Computed values

We ran HSE06 hybrid DFT on In substituting for Hf complexed with a H interstitial in monoclinic hafnium oxide in P2$_{1}$/c (charge -1, spin 1/2, about C1 symmetry, nucleus: Hf with 7 O at 2.07 to 2.25 Å, 3.2 Å from the atom with the most spin) (remark: hardly checked against measurements for such a metal; this charge is never the stable one; the orbital term is left out, and may be large; the isotropic part lacks core polarization) and found that its ¹⁷⁷Hf A-tensor eigenvalue of smallest magnitude is -6.75 MHz, its intermediate-magnitude principal value of the ¹⁷⁷Hf hyperfine tensor is -22.8 MHz and its ¹⁷⁷Hf A-tensor eigenvalue of largest magnitude is -25.2 MHz. When F on O's site next to Ti on Hf's site in HfZrO4 in Pc (polar orthorhombic phase, Hf and Zr in alternate (001) planes, charge -1, spin 1, on the O site with 2 Hf and 1 Zr at a mean 2.11 Å, about C1 symmetry, nucleus: Hf with 7 O at 2.06 to 2.22 Å, 3.38 Å from the atom with the most spin) is calculated with HSE06 hybrid DFT (remark: hardly checked against measurements for such a metal; the isotropic part lacks core polarization), the ¹⁷⁷Hf A-tensor eigenvalue of smallest magnitude is 4.42 MHz, the intermediate-magnitude principal value of the ¹⁷⁷Hf hyperfine tensor is 4.85 MHz and the ¹⁷⁷Hf A-tensor eigenvalue of largest magnitude is 4.89 MHz.